First-principles data

formula; symmetry; system; functional; remark; result; expt.
trigonal CdZn₅SSe₅; P3m1, no. 156; neutral Se-site vacancy (V_Se) (site 2 of 5), simulation box of 36 atoms; HSE; -; "calculated largest gap near E_F 2.390 eV; calculated E_gap (HOMO-LUMO) 2.390 eV"; -
orthorhombic IrIn₃; Pnma, no. 62; (100) surface plane, slab thickness = 11.2 Å; HSE; -; average DOS within approximately ±0.4 eV of the Fermi level 0.379 states/eV per atom; -
BeZnSe2; Pmn21; (100) surface, 9.5 Å film; r²SCAN; -; CBM depth below vacuum 3.26 eV; -
monoclinic Sc₆Sb₃AsSe₂; C2/m, no. 12; neutral Sc-site vacancy (V_Sc) (site 2 of 2), 36-atom simulation cell, with respect to the elemental phases; r²SCAN; -; E_f 2.28 eV; -
ScHf4N4; I4/m; -; PET-OMat-S (machine-learned potential); -; lowest optical-branch frequency at the BZ center (negative for an imaginary mode) 141.7 cm⁻¹; -
monoclinic Y₂PtZn₅; P2₁/m, no. 11; -; HSE; -; average DOS within approximately ±0.4 eV of the Fermi level 0.407 states/eV per atom; -
9R copper; -; (0001) surface plane, slab thickness = 12.4 Å; HSE; doubtful: the k-mesh, or the interpolation on it, may be too coarse; work function 4.59 eV; Cu (Fm-3m): work function = 4.4 eV (solid, thermionic emission)
tetragonal K₂NaTiOF₅; I4mm, no. 107; neutral Na antisite on the K site (Na_K), simulation box of 30 atoms; DD-RSH-CAM; -; "calculated largest gap near E_F 9.783 eV; calculated E_gap (HOMO-LUMO) 9.783 eV"; -
trigonal ZrPt₂Se₆; P3̄m1, no. 164; substitutional Ta on the Zr site (Ta_Zr), 1 out of 4; rev-vdW-DF2; -; substitution energy 1.99 eV; -
Y3ScTe8; C2; -; GGA-PBEsol; -; atomic volume 28.4 Å^3/atom; -
cubic Mg₇Au; Fm3̄m, no. 225; -; r2SCAN+rVV10; doubtful; average DOS within approximately ±0.4 eV of the Fermi level 0.454 states/eV per atom; -
orthorhombic Al₃B₂As₅; Imm2, no. 44; (100) surface plane, slab thickness = 3.7 Å; GAM; -; ionization potential (IP) 5.33 eV; -